Simulation summary

delta-tungsten mononitride, La replacing W, 12.5% La
functional: GGA-PBEsol
D(E) averaged from about 0.4 eV below to about 0.4 eV above E_F: 0.445 states/eV per atom

monoclinic ZrSn3S7Se (#6), ultrathin sheet, 1 layer
functional: HSE06+D3
calculated energy gap: 1.19 eV

ScGeTe (P4/nmm)
functional: r²SCAN
lattice parameter along the a axis: 3.865 angstrom
length of lattice vector c: 8.943 angstrom
ρ: 6.096 g/cc
mean nearest-neighbour distance: 2.858 angstrom
shortest interatomic distance: 2.733 angstrom

TiFe2Co5 (I4/mmm), neutral Co vacancy (14-fold site), 32-atom cell, from the pure elements
functional: MACE-MPA-0 (machine-learned potential)
defect formation enthalpy ΔH_f: 1.70 eV